First-principles data

According to r²SCAN+rVV10, AlCl3 adsorbate on a clean RuAl(110) substrate (undissociated, 1.00 molecules/nm²) (remark: this method missed its lab check; counts from the monomer, though the vapour can be largely dimers; at best metastable, as a reacted form is lower in r2SCAN+rVV10) has an electronic adsorption energy ΔE_ads, exothermic negative of -2.58 eV.
At the r²SCAN-D4//ωB97X-D3(BJ) level, the gas-phase dissociative electron attachment e⁻ + MoOCl(OiPr) → MoCl(OiPr)⁻ + O (remark: not checked against measurements) shows a thermochemical threshold at 0 K of 5.43 eV.
At the r²SCAN level, B migration by the interstitial mechanism in CoAl (Pm-3m) (remark: not checked against measurements; run without spin, though r2SCAN would give the crystal moments) shows a migration barrier for 3D diffusion without ZPE correction of 0.85 eV and an activation barrier for 3D migration including zero-point vibrational energy of 0.81 eV.
According to harmonic transition-state theory on optB88-vdW//rev-vdW-DF2, MoO2Br2* + Zn* → MoO2Br* + ZnBr* over Mo(110) at an Zn precoverage of 14.3 per nm² (periodic surface cell of 1.12 square nanometres) (remark: the same calculation in rev-vdW-DF2 missed its lab check on clean surfaces' barriers; the barrier may be too low, as DFT didn't follow the whole path; DFT didn't follow the whole path; may be too fast, as any rise to the separated fragments isn't counted) has a log₁₀(k_1/s⁻¹), forward step, per site with θ = 1 for each adsorbed reactant, T = 200 °C of 9.3, a log₁₀(k_1/s⁻¹), forward step, per site with θ = 1 for each adsorbed reactant, T = 300 °C of 10.0 and a log₁₀(k_1/s⁻¹), forward step, per site with θ = 1 for each adsorbed reactant, T = 400 °C of 10.4.
At the HISS level, an interstitial O2 molecule in amorphous In-Zn oxide (In:Zn = 2:1) (at a site beside a void where it rests at charge 0 as a triplet O2 molecule, with O bonded to no metal, and O bonded to no metal) (remark: a learned potential made the glass; not checked against measurements, and a related check on crystals missed; one site in one model) shows a (0/−2) CTL below the CBM of 0.54 eV, a (0/−1) CTL below the CBM of 1.06 eV and a (−1/−2) CTL below the CBM of 0.02 eV.
According to r²SCAN + transition-state theory with r²SCAN vibrations, interstitial La in Al2La (Fd-3m) (remark: this method missed its lab check on diffusion in compounds; its lowest form is La on Al's site plus Al interstitial; a lower path may exist) has a log10 of the defect diffusion coefficient in cm²/s at 300 °C of -17.3.
According to rev-vdW-DF2, the reaction cyclo[C(CHC)CCCHCHCH]* → CCHCHCHC(C)CHC* on Ru(0001) has a breaking C–C bond length in the transition state of 1.96 angstrom, a modulus of the imaginary harmonic frequency of the transition structure on a rigid slab of 377 cm^-1, a net Bader charge of the adsorbate at the transition state of -1.22 e and a ZPE difference between transition state and initial state of -0.10 eV.
At the HSE06 ΔSCF on r²SCAN+rVV10 geometries level, a C atom (bonded to 3 H and N; one of 4 alike) of intact adsorbed SiH2(NMe2)2 on bare (100)-oriented silicon surface with asymmetric dimers in a primitive (2×2) pattern (0.85 nm⁻² coverage) (remark: not checked against measurements; partly dissociated, with a bond stretched by over 18%) shows a core-level C 1s binding-energy shift (relative to C bonded to 3 H and N in gaseous SiH2(NMe2)2) of -0.14 eV.
According to r²SCAN + SOC, MoCo2B4 (Immm) (r2SCAN structure, axes a < b < c) has an average Fermi velocity of 4.63 ×10⁵ m/s.
According to r²SCAN on r²SCAN+rVV10 geometries, an N atom (bonded to 3 C, and to Ti of the surface) of intact adsorbed NMe3 on bare (100) face of TiN (0.86 nm⁻² coverage) (remark: the hole is probably overscreened in this small cell) has a N Bader charge (core-hole state, incl. hole charge) of -1.14 e and an adsorbate Bader electron gain in the core-hole state (overstates charge transfer) of 0.39.
According to r²SCAN, a Zn atom (with a share of the trapped electrons; neighbours O at 1.96, 1.98 and 2.12 Å; nearest metal In at 2.58 Å; 1.74 Å from the defect) at an O vacancy (charge 0; the missing O was bonded to 1 In, 1 Ga and 1 Zn; nearest metals In at 1.5 Å, Zn at 1.7 Å, Ga at 2.7 Å, Zn at 2.9 Å and Zn at 3.5 Å) in amorphous InGaZnO4 with a low mass density of 4.75 g cm⁻³ (remark: not checked against measurements; a learned potential made the glass; includes a lasting rearrangement of the glass; with the core hole its sign may differ) has an initial-state contribution to the Zn 1s binding energy shift from the average over Zn atoms in the defect-free film of 0.10 eV and a ΔE_B(Zn 1s, initial state) with respect to the same site in the defect-free cell of 0.47 eV.
According to RPBE//rev-vdW-DF2, H/MoSi2(112) (tetragonal, Si termination, O precoverage 7.3 nm⁻²) (periodic surface cell of 1.24 square nanometres) (remark: the same calculation in rev-vdW-DF2 missed its lab check on clean surfaces; the surface itself rearranges; the layer rearranges into a lower form than its reference; the layer has a lower arrangement that the search missed; may include a further rebuilding of the surface) has a formation energy relative to H2(g) of -0.41 eV and a ΔE_ads relative to the clean surface (positive = weaker adsorption) of 0.06 eV.
According to HSE, near-interface oxygen vacancy in a-HfO2/a-InGa3Zn2O8 (5.8 Å into the amorphous HfO2 from interface 1, total charge +2, reaction: H in the O vacancy + H on a nearby anion → the vacancy + H2) (remark: one path at one site in one model; not checked against measurements) has an E_a (forward) of 0.73 eV, a backward barrier of 0.37 eV and an energy of the final state relative to the initial state of 0.37 eV.
At the transition-state theory on optB88-vdW//r²SCAN+rVV10 level, MoCl5 adsorbed on bare cobalt(0001) (0.84 nm² periodic slab model) (remark: not checked against measurements; the adsorbed molecule has a nearly broken bond) shows an activation energy for molecular desorption from the Arrhenius equation at 250 °C of 3.80 eV, a log10[k_des,mol (s⁻¹)] at 150 °C of -27.8, a log10[k_des,mol (s⁻¹)] at 250 °C of -19.2, a log10[k_des,mol (s⁻¹)] at 350 °C of -13.3 and a log10[k_des,mol (s⁻¹)] at 450 °C of -9.1.
At the r²SCAN on PBEsol geometries level, randomly placed Mo atoms on Al sites in Al5Mo (R-3c) (6.2 per 100 lattice sites, or 8% of the Al sites) shows a N(E_F) of 0.29 states/(eV atom).
According to transition-state theory on optB88-vdW//r²SCAN+rVV10, the reaction RuO4 → RuO3* + O* at a full inhibitor layer of 1,3-dimethylimidazol-2-ylidene (bound by IMe → C5H7N2* + ½ H2; 3.4 per nm²), less one molecule per cell, on bare copper(111) (in-plane cell area 1.48 nm², pressure of the gas 10 Pa) (remark: not checked against measurements; the inhibitors move aside, over an unknown barrier; the product can fall back, so it assumes a further step that takes 1 s; with estimated vibrations) has a log10 of the net turnover frequency in s⁻¹ at 150 °C, neglecting competing reactions of -5.1, a log10 of the net turnover frequency in s⁻¹ at 250 °C, neglecting competing reactions of -4.0 and a log10 of the net turnover frequency in s⁻¹ at 350 °C, neglecting competing reactions of -3.2.
At the r²SCAN level, an O atom (of a hydroxyl; neighbours Zn at 1.94 Å (which has 4 O), Zn at 2.22 Å (5 O), In at 2.26 Å (6 O); H at 0.991 Å; 0.99 Å from the defect) at interstitial H (charge +1; as a hydroxyl; nearest metals Zn at 2.2 Å, Zn at 2.3 Å, Zn at 2.4 Å, In at 2.8 Å and In at 2.9 Å) in amorphous InGaZnO_x (In/Ga/Zn molar ratio 5/1/6) (remark: such values missed their lab check; a learned potential made the glass; the sign means little, as η is near 1) shows an electric quadrupole coupling constant C_Q of the O-17 nucleus of 4.42 MHz and a quadrupolar asymmetry parameter η_Q of 0.94.
According to ωB97M-V//ωB97X-D3(BJ), gaseous Co(tmeda)⁻ (in loosely held pieces, anion of: (tetramethylethylenediamine)cobalt) has a multiplicity of the electronic ground state of 3.
According to detailed balance with unit sticking on rev-vdW-DF2, CH3C(O)NCH2 on the (111) surface of nickel (remark: this method missed its lab check on binding energies) has a log10(k_des/s⁻¹) at 200 °C of -3.6, a log10(k_des/s⁻¹) at 300 °C of 0.3 and a log10(k_des/s⁻¹) at 400 °C of 3.0.
At the transition-state theory on rev-vdW-DF2//r²SCAN+rVV10 level, the reaction O-H* + HfCp(NMe2)3 → O-Hf(C5H5)(NMe2)2* + HNMe2 (HfCp(NMe2)3 = (cyclopentadienyl)tris(dimethylamido)hafnium) at a full inhibitor layer of butyltrihydroxysilane (bound by Si(nBu)(OH)3 + H* → SiC4H11O2* + H2O; 2.8 per nm²), less one molecule per cell, on amorphous SiO2 film surface with an areal OH density of 4.1/nm² (in-plane cell area 1.45 nm², pressure of the gas 10 Pa) (remark: not checked against measurements; one patch of a glass that a learned potential made; the slab has a lower form; with estimated vibrations) shows a log10 of the first-order rate constant for reaction of the adsorbed species, in s⁻¹, at 250 °C of 11.7.
According to HSE06 ΔSCF on r²SCAN+rVV10 geometries, a Si atom (in C3H9Si; bonded to 3 C, and to O of the surface) of reacted SiMe3(NHSiMe3) (split into C3H9Si (on O) and C3H10NSi (on Zr)) on bare monoclinic-phase ZrO2 (-111) substrate (0.75 nm⁻² coverage) (remark: its lab check passed, but had no case like this; other products may be lower) has a Si 2p3/2 BE (vs. E_vac of the adsorbate-free surface, one-point calibration to experiment) of 105.89 eV.
At the r²SCAN-D4//ωB97X-D3(BJ) level, the gas-phase dissociative ionization e⁻ + ZnEt2(AsH3) → ZnEt(AsH3)⁺ + C2H5 + 2 e⁻ (remark: not checked against measurements) shows a thermochemical threshold at 0 K of 8.07 eV.
According to ωB97M-V//ωB97X-D3(BJ), gaseous IrO (name: iridium monoxide) (remark: a ground state's spin is unsure) has a multiplicity of the electronic ground state of 4.
At the r²SCAN+rVV10 level, wurtzite GaN with Lu on 8.33% of the cation sites ((0001) film at -1% biaxial strain, one quasi-random Ga44Lu4N48 cell, single domain) (remark: not checked against measurements) shows a piezoelectric modulus e33 of 0.85 C/m2, a piezoelectric modulus e31 of -0.56 C/m2, a piezoelectric modulus e15 of -0.36 C/m2 and an effective piezoelectric stress coefficient e31,f of a clamped film of -0.82 C/m2.
According to HSE06 ΔSCF on r²SCAN+rVV10 geometries, a C atom (bonded to 3 H and C) of intact adsorbed BuSH on hydroxylated monoclinic HfO2(-111) surface (2.3 terminal OH/nm², 2.3 bridging OH/nm²) (0.76 nm⁻² coverage) (remark: not checked against measurements) has a core-level C 1s binding-energy shift (relative to C bonded to 3 H and C in gaseous BuSH) of -1.02 eV.
At the harmonic transition-state theory on RPBE//rev-vdW-DF2 level, the reaction Nb(CH3)3Cl2* + SiI3* → Nb(CH3)3Cl* + SiClI3* on the Si-terminated NbSi2(10-12) surface (remark: only an estimate, as no saddle converged) shows a log₁₀(k_1/s⁻¹), forward step, per site with θ = 1 for each adsorbed reactant, T = 200 °C of 3.5, a log₁₀(k_1/s⁻¹), forward step, per site with θ = 1 for each adsorbed reactant, T = 300 °C of 5.7, a log₁₀(k_1/s⁻¹), forward step, per site with θ = 1 for each adsorbed reactant, T = 400 °C of 7.2 and a log10 of the reverse rate coefficient in s⁻¹ per surface site at 300 °C, for unit coverages of the reacting species of 6.0.
According to B2GP-PLYP-D3(BJ)//ωB97X-D3(BJ), the gas-phase dissociative electron attachment e⁻ + Nb(NtBu)(NEt2)3 → Nb(NEt2)3⁻ + NtBu (remark: not checked against measurements; the double hybrid and the other functionals disagree) has a thermochemical threshold at 0 K of 6.00 eV.
According to GGA-PBEsol, W-doped Ir(111) with 0.25 ML W substituted in the surface layer (remark: the added element's arrangement is assumed) has a work function Φ of 5.5 eV.
According to rev-vdW-DF2, substitutional Ti at the Si site 5.0 Å below the Ni/Si-terminated NiSi(010) surface (indices refer to a cell with b < a < c) (remark: this method missed its lab check on pure metals) has an E_f(Ti_Si) with respect to solid Ti and Si of 0.74 eV.
According to HSE, an O vacancy with added H near the interface of SiO2 on the polar faces of GaN (0.7 Å inside the a-SiO2 layer, measured from interface 1 with the Ga-face (0001) of GaN) (remark: one site in one model; includes a wider rearrangement of the stack; not checked against measurements) has a binding energy (positive if bound) relative to interstitial H 3.9 Å into the amorphous SiO2 (Fermi level at the CBM of GaN) of 1.26 eV.
According to r²SCAN-D4//ωB97X-D3(BJ), the gas-phase ion-pair formation e⁻ + SiEt3Cl → SiEt3⁺ + Cl⁻ + e⁻ (remark: not checked against measurements) has a thermochemical threshold at 0 K of 7.47 eV.
According to HSE06 on r²SCAN geometries, a Ga atom (bonded to 4 O; 3.05 Å from the defect) at an O vacancy (charge 0; the missing O was bonded to 2 In and 2 Zn; nearest metals Zn at 1.7 Å, In at 2.2 Å, In at 2.6 Å, Zn at 3.0 Å and Ga at 3.1 Å) in amorphous In-Ga-Zn oxide (In:Ga:Zn = 1:1:2) (remark: such values missed their lab check; a learned potential made the glass) has a ⁷¹Ga quadrupolar coupling constant C_Q of 12.2 MHz.